Computed values

When antifluorite silver telluride is calculated with PET-OMat-S (machine-learned potential), the second-order elastic constant C<sub>11</sub> is 48.18 GPa, the second-order elastic constant C<sub>12</sub> is 49.32 GPa and the second-order elastic constant C<sub>44</sub> is -4.16 GPa.
When SnMgS<sub>2</sub> [P4mm, #99] is calculated with rev-vdW-DF2 (remark: doubtful: the cell is unstable against strain in DFT), the second-order elastic constant C<sub>11</sub> is 11.83 GPa, the second-order elastic constant C<sub>12</sub> is 142.8 GPa, the second-order elastic constant C<sub>13</sub> is 4.74 GPa, the second-order elastic constant C<sub>33</sub> is 24.03 GPa and the second-order elastic constant C<sub>44</sub> is 0.94 GPa.
We ran SevenNet-l3i5 (machine-learned potential) on Li<sub>2</sub>TaNbS<sub>6</sub> [R3, #146] and found that its second-order elastic constant C<sub>11</sub> is 66.30 GPa, its second-order elastic constant C<sub>12</sub> is 38.52 GPa, its second-order elastic constant C<sub>13</sub> is 32.78 GPa, its second-order elastic constant C<sub>33</sub> is 80.62 GPa and its second-order elastic constant C<sub>44</sub> is -12.75 GPa.
We ran PBE on MgCuPCl [P4/mmm] (remark: doubtful: the cell is unstable against strain in DFT) and found that its second-order elastic constant C<sub>11</sub> is 28.42 GPa, its second-order elastic constant C<sub>12</sub> is 90.15 GPa, its second-order elastic constant C<sub>13</sub> is 43.95 GPa, its second-order elastic constant C<sub>33</sub> is 168.5 GPa and its second-order elastic constant C<sub>44</sub> is 29.69 GPa.
When 3C-silver is calculated with PBE (remark: doubtful), the second-order elastic constant C<sub>11</sub> is 110.5 GPa, the second-order elastic constant C<sub>12</sub> is 80.88 GPa, the Poisson's ratio (Voigt–Reuss–Hill average) is 0.362 and the v<sub>L</sub> (polycrystal) is 3.562 km/s. Experiment gives Ag (Fm-3m) a C11 of 120 GPa (fcc, single crystal, 298 K), a C12 of 93.67 GPa (single crystal, 293 K, adiabatic), a Poisson's ratio of 0.37 (fcc, 298 K) and a longitudinal speed of sound of 3.65 km/s (isotropic).
We ran r2SCAN on Cs<sub>2</sub>CuAlBr<sub>6</sub> [Fm-3m, #225] and found that its second-order elastic constant C<sub>11</sub> is -201.6 GPa, its second-order elastic constant C<sub>12</sub> is 146.4 GPa and its second-order elastic constant C<sub>44</sub> is 19.49 GPa.
When LiCdC<sub>12</sub> [P6/mmm, #191] is calculated with PET-OMAD-S (machine-learned potential), the second-order elastic constant C<sub>11</sub> is 645.2 GPa, the second-order elastic constant C<sub>12</sub> is 132.3 GPa, the second-order elastic constant C<sub>13</sub> is -48.57 GPa, the second-order elastic constant C<sub>33</sub> is 119.3 GPa and the second-order elastic constant C<sub>44</sub> is -9.79 GPa.
When Li2HfWS6 [R3] is calculated with PET-MAD-S 1.6 (machine-learned potential), the second-order elastic constant C<sub>11</sub> is 72.46 GPa, the second-order elastic constant C<sub>12</sub> is 27.98 GPa, the second-order elastic constant C<sub>13</sub> is 32.92 GPa, the second-order elastic constant C<sub>33</sub> is 97.70 GPa and the second-order elastic constant C<sub>44</sub> is 4.09 GPa.
When Au<sub>2</sub>Co<sub>7</sub>Sn<sub>3</sub> [P3m1, #156] is calculated with PET-OMat-S (machine-learned potential), the second-order elastic constant C<sub>11</sub> is 205.1 GPa, the second-order elastic constant C<sub>12</sub> is 113.5 GPa, the second-order elastic constant C<sub>13</sub> is 102.6 GPa, the second-order elastic constant C<sub>33</sub> is 120.6 GPa and the second-order elastic constant C<sub>44</sub> is 24.97 GPa.
We ran MACE-MPA-0 (machine-learned potential) on LaLu2ScO6 [P3m1] and found that its second-order elastic constant C<sub>11</sub> is 215.4 GPa, its second-order elastic constant C<sub>12</sub> is 156.4 GPa, its second-order elastic constant C<sub>13</sub> is 99.71 GPa, its second-order elastic constant C<sub>33</sub> is 165.2 GPa and its second-order elastic constant C<sub>44</sub> is 71.39 GPa.
We ran PET-OMat-S (machine-learned potential) on PbCdSe<sub>2</sub> [P3m1, #156] and found that its second-order elastic constant C<sub>11</sub> is 43.18 GPa, its second-order elastic constant C<sub>12</sub> is 25.11 GPa, its second-order elastic constant C<sub>13</sub> is 27.16 GPa, its second-order elastic constant C<sub>33</sub> is 49.42 GPa and its second-order elastic constant C<sub>44</sub> is -3.85 GPa.
We ran PBE on Ti (titanium) [Im-3m, #229] (remark: doubtful: the cell is unstable against strain in DFT) and found that its second-order elastic constant C<sub>11</sub> is 93.33 GPa, its second-order elastic constant C<sub>12</sub> is 112.9 GPa and its second-order elastic constant C<sub>44</sub> is 40.48 GPa.
When CaCdZnSe<sub>3</sub> [P3m1, #156] is calculated with PBEsol (remark: doubtful: the cell is unstable against strain in DFT), the second-order elastic constant C<sub>11</sub> is 62.61 GPa, the second-order elastic constant C<sub>12</sub> is 37.34 GPa, the second-order elastic constant C<sub>13</sub> is 33.90 GPa, the second-order elastic constant C<sub>33</sub> is 82.27 GPa and the second-order elastic constant C<sub>44</sub> is -3.42 GPa.
We ran rVV10 on GeO (germanium monoxide) [P4/nmm, #129] (remark: doubtful: the cell is unstable against strain in DFT) and found that its second-order elastic constant C<sub>11</sub> is 97.88 GPa, its second-order elastic constant C<sub>12</sub> is 113.5 GPa, its second-order elastic constant C<sub>13</sub> is 12.99 GPa, its second-order elastic constant C<sub>33</sub> is 35.72 GPa and its second-order elastic constant C<sub>44</sub> is 21.54 GPa.
We ran PET-MAD-S 1.6 (machine-learned potential) on RuSi<sub>2</sub> [Fm-3m, #225] (same cell size and shape as CoSi<sub>2</sub>) and found that its second-order elastic constant C<sub>11</sub> is 409.7 GPa, its second-order elastic constant C<sub>12</sub> is 364.0 GPa and its second-order elastic constant C<sub>44</sub> is -2.49 GPa.
When Bi<sub>7</sub>AsSe<sub>4</sub> [P3m1, #156] is calculated with GFN1-xTB (tight binding), the second-order elastic constant C<sub>11</sub> is 41.60 GPa, the second-order elastic constant C<sub>12</sub> is 122.5 GPa, the second-order elastic constant C<sub>13</sub> is 77.29 GPa, the second-order elastic constant C<sub>33</sub> is 102.9 GPa and the second-order elastic constant C<sub>44</sub> is -190.8 GPa.
We ran PET-OMat-S (machine-learned potential) on Pt<sub>2</sub>MnGa [Fm-3m, #225] (same cell size and shape as Co<sub>2</sub>MnGa) and found that its second-order elastic constant C<sub>11</sub> is 418.3 GPa, its second-order elastic constant C<sub>12</sub> is 660.5 GPa and its second-order elastic constant C<sub>44</sub> is 241.4 GPa.
When WGa<sub>3</sub> [I4/mmm, #139] is calculated with PET-MAD-S 1.6 (machine-learned potential) (remark: doubtful: the cell is unstable against strain in DFT), the second-order elastic constant C<sub>11</sub> is 112.1 GPa, the second-order elastic constant C<sub>12</sub> is 210.2 GPa, the second-order elastic constant C<sub>13</sub> is 49.94 GPa, the second-order elastic constant C<sub>33</sub> is 334.8 GPa and the second-order elastic constant C<sub>44</sub> is 55.85 GPa.
We ran PET-OMAD-S (machine-learned potential) on Ga<sub>3</sub>Al<sub>2</sub>N<sub>4</sub>As [R3m, #160] and found that its second-order elastic constant C<sub>11</sub> is 225.2 GPa, its second-order elastic constant C<sub>12</sub> is 119.5 GPa, its second-order elastic constant C<sub>13</sub> is 38.49 GPa, its second-order elastic constant C<sub>33</sub> is 124.2 GPa and its second-order elastic constant C<sub>44</sub> is -250.6 GPa.
When BaCdF<sub>4</sub> [P4/mmm, #123] is calculated with PET-MAD-S 1.6 (machine-learned potential) (remark: doubtful: the cell is unstable against strain in DFT), the second-order elastic constant C<sub>11</sub> is 104.5 GPa, the second-order elastic constant C<sub>12</sub> is 57.61 GPa, the second-order elastic constant C<sub>13</sub> is 56.54 GPa, the second-order elastic constant C<sub>33</sub> is 143.6 GPa and the second-order elastic constant C<sub>44</sub> is -25.60 GPa.
When Ge<sub>5</sub>SeTe<sub>4</sub> [R3m, #160] is calculated with PET-OMAD-S (machine-learned potential), the second-order elastic constant C<sub>11</sub> is 49.68 GPa, the second-order elastic constant C<sub>12</sub> is 61.99 GPa, the second-order elastic constant C<sub>13</sub> is 2.87 GPa, the second-order elastic constant C<sub>33</sub> is 24.10 GPa and the second-order elastic constant C<sub>44</sub> is 15.12 GPa.
We ran PET-OMat-S (machine-learned potential) on LiMgAuSn [F-43m, #216] and found that its second-order elastic constant C<sub>11</sub> is 55.21 GPa, its second-order elastic constant C<sub>12</sub> is 60.35 GPa and its second-order elastic constant C<sub>44</sub> is 32.66 GPa.
When LiGa<sub>2</sub> [Fm-3m, #225] is calculated with PET-OMAD-S (machine-learned potential), the second-order elastic constant C<sub>11</sub> is 42.87 GPa, the second-order elastic constant C<sub>12</sub> is 35.57 GPa and the second-order elastic constant C<sub>44</sub> is -0.52 GPa.
We ran MACE-MPA-0 (machine-learned potential) on Au [Im-3m] and found that its second-order elastic constant C<sub>11</sub> is 132.8 GPa, its second-order elastic constant C<sub>12</sub> is 142.8 GPa and its second-order elastic constant C<sub>44</sub> is 52.01 GPa.
When Hf<sub>3</sub>Ge<sub>3</sub>N<sub>8</sub> [R3, #146] is calculated with PBEsol (remark: doubtful: the cell is unstable against strain in DFT), the second-order elastic constant C<sub>11</sub> is 96.33 GPa, the second-order elastic constant C<sub>12</sub> is 176.2 GPa, the second-order elastic constant C<sub>13</sub> is 133.1 GPa, the second-order elastic constant C<sub>33</sub> is 242.6 GPa and the second-order elastic constant C<sub>44</sub> is 21.84 GPa.
When Li<sub>4</sub>NBr [P-43m, #215] is calculated with PET-OMat-S (machine-learned potential) (remark: doubtful: the cell is unstable against strain in DFT), the second-order elastic constant C<sub>11</sub> is 15.07 GPa, the second-order elastic constant C<sub>12</sub> is 17.76 GPa and the second-order elastic constant C<sub>44</sub> is 5.91 GPa.
When Cs<sub>2</sub>AgAlH<sub>6</sub> [Fm-3m, #225] is calculated with PBEsol (remark: doubtful: the cell is unstable against strain in DFT), the second-order elastic constant C<sub>11</sub> is -554.8 GPa, the second-order elastic constant C<sub>12</sub> is 334.8 GPa and the second-order elastic constant C<sub>44</sub> is 35.67 GPa.
When Nb<sub>3</sub>Pb [Pm-3m, #221] is calculated with PET-OMAD-S (machine-learned potential) (remark: doubtful: the cell is unstable against strain in DFT), the second-order elastic constant C<sub>11</sub> is 148.1 GPa, the second-order elastic constant C<sub>12</sub> is 154.6 GPa and the second-order elastic constant C<sub>44</sub> is 86.99 GPa.
We ran LDA on Pd2AuHg [Fm-3m] (remark: doubtful: the cell is unstable against strain in DFT) and found that its second-order elastic constant C<sub>11</sub> is 164.1 GPa, its second-order elastic constant C<sub>12</sub> is 195.4 GPa and its second-order elastic constant C<sub>44</sub> is 99.13 GPa.
We ran r2SCAN on rhombohedral double perovskite Ba<sub>2</sub>BiTaO<sub>6</sub> (remark: doubtful: the cell is unstable against strain in DFT) and found that its second-order elastic constant C<sub>11</sub> is 115.9 GPa, its second-order elastic constant C<sub>12</sub> is 214.7 GPa, its second-order elastic constant C<sub>13</sub> is 95.40 GPa, its second-order elastic constant C<sub>33</sub> is 191.2 GPa and its second-order elastic constant C<sub>44</sub> is -49.11 GPa.
We ran LDA on CoSn [Pm-3m, #221] and found that its second-order elastic constant C<sub>11</sub> is 212.9 GPa, its second-order elastic constant C<sub>12</sub> is 137.8 GPa, its second-order elastic constant C<sub>44</sub> is 30.88 GPa, its Poisson's ratio (Voigt–Reuss–Hill average) is 0.404, its v<sub>L</sub> (polycrystal) is 4.514 km/s and its v<sub>t</sub> (polycrystal) is 1.811 km/s.
We ran MACE-MPA-0 (machine-learned potential) on SnZnO<sub>2</sub> [R3m, #160] and found that its second-order elastic constant C<sub>11</sub> is 125.4 GPa, its second-order elastic constant C<sub>12</sub> is 74.22 GPa, its second-order elastic constant C<sub>13</sub> is 7.05 GPa, its second-order elastic constant C<sub>33</sub> is 14.41 GPa and its second-order elastic constant C<sub>44</sub> is -13.34 GPa.